ferroelectric orthorhombic hafnium oxide, titanium-for-hafnium substitution neighboring a zirconium-for-hafnium substitution, charge -2, spin 1, about C1 symmetry, nucleus: Hf with 7 O at 2.06 to 2.23 Å, 3.38 Å from the atom with the most spin
functional: r²SCAN on HSE06 geometries
remark: the electron may be partly the host's own
net spin on the atom (in its Voronoi cell): 0.015 electrons

baddeleyite (zirconia), ruthenium-for-zirconium substitution, charge 0, spin 1, about C1 symmetry, nucleus: Zr with 7 O at 2.06 to 2.30 Å, 3.34 Å from the atom with the most spin
functional: DFT-HSE06
net spin on the atom (in its Voronoi cell): 0.002 electrons
net s spin on the atom (in its PAW sphere): 0.002 electrons
net p spin on the atom (in its PAW sphere): 0.001 electrons
net d spin on the atom (in its PAW sphere): 0.001 electrons

hexagonal La2O3 in P-3m1, Hf on La's site next to Sr on La's site, charge +1, spin 1/2, about C1 symmetry, nucleus: La with 8 O at 2.34 to 2.86 Å, 2.81 Å from the atom with the most spin
functional: DFT-HSE06
remark: a lower, rearranged state exists
net spin on the atom (in its Voronoi cell): -0.006 electrons
net p spin on the atom (in its PAW sphere): -0.001 electrons
net d spin on the atom (in its PAW sphere): -0.002 electrons
net f spin on the atom (in its PAW sphere): -0.001 electrons

beta-silicon nitride, aluminum-for-silicon substitution neighboring an aluminum-for-silicon substitution, charge -1, spin 1/2, about Cs symmetry, nucleus: Si with 4 N at 1.72 to 1.73 Å, 1.73 Å from the atom with the most spin
functional: PBEsol on HSE06 geometries
net spin on the atom (in its Voronoi cell): 0.007 electrons

zinc-blende SiGe in F-43m, Pd on Si's site, an ordered alloy, charge -1, spin 1/2, about C1 symmetry, nucleus: Si with 4 Ge at 2.39 to 2.41 Å, 3.91 Å from the atom with the most spin
functional: DD-PBE0 on HSE06 geometries
remark: not the lowest state that a search found; the ground state is unsure; sensitive to the k-mesh
net spin on the atom (in its Voronoi cell): 0.027 electrons

zinc-blende InP in F-43m, Si on In's site next to a vacancy of In, charge -1, spin 1/2, about C1 symmetry, nucleus: P with 3 In at 2.55 to 2.56 Å, with the most spin
functional: r²SCAN on HSE06 geometries
net spin on the atom (in its Voronoi cell): 0.699 electrons

silicon, substitutional gold impurity neighboring the sodium interstitial, charge +1, spin 1/2, about Cs symmetry, nucleus: Si with 4 Si at 2.35 to 2.47 Å and 1 Na at 2.77 Å, 4.46 Å from the atom with the most spin, mean of 2 alike
functional: r²SCAN on HSE06 geometries
remark: the ground state is unsure
net spin on the atom (in its Voronoi cell): 0.016 electrons

rutile tin dioxide, yttrium-for-tin substitution, charge 0, spin 1/2, about Cs symmetry, nucleus: Sn with 6 O at 2.03 to 2.08 Å, 4.96 Å from the atom with the most spin, mean of 2 alike
functional: DFT-HSE06
net spin on the atom (in its Voronoi cell): 0.000 electrons

4H-silicon carbide, fluorine-for-carbon substitution neighboring a silicon-on-carbon antisite, 4H polytype, charge 0, spin 1/2, on the quasi-cubic site of C and the quasi-cubic site of C, about C1 symmetry, nucleus: Si with 4 C at 1.85 to 1.90 Å, 2.97 Å from the atom with the most spin
functional: PBEsol on HSE06 geometries
net spin on the atom (in its Voronoi cell): 0.017 electrons

HZO in Pc, no. 7, nitrogen-for-oxygen substitution neighboring an yttrium-for-zirconium substitution, polar orthorhombic phase, Hf and Zr in alternate (001) planes, charge +1, spin 1/2, on the O site with 2 Hf and 1 Zr at a mean 2.11 Å, about C1 symmetry, nucleus: Hf with 6 O at 2.07 to 2.29 Å and 1 N at 2.23 Å, 2.23 Å from the atom with the most spin
functional: r²SCAN on HSE06 geometries
net spin on the atom (in its Voronoi cell): 0.013 electrons

gallium nitride, aluminum-for-gallium substitution neighboring a manganese-for-gallium substitution, charge 0, spin 2, about Cs symmetry, nucleus: Ga with 4 N at 1.94 to 1.95 Å, 3.2 Å from the atom with the most spin, mean of 2 alike
functional: r²SCAN on HSE06 geometries
net spin on the atom (in its Voronoi cell): 0.012 electrons

wurtzite ZnO in P63mc, Cu on Zn's site next to N on O's site, charge -1, spin 1/2, about C3v symmetry, nucleus: Cu with 1 N at 1.87 Å and 3 O at 2.04 Å, part of the defect and with the most spin
functional: DFT-HSE06
net spin on the atom (in its Voronoi cell): 0.697 electrons
net s spin on the atom (in its PAW sphere): 0.014 electrons
net p spin on the atom (in its PAW sphere): 0.019 electrons
net d spin on the atom (in its PAW sphere): 0.631 electrons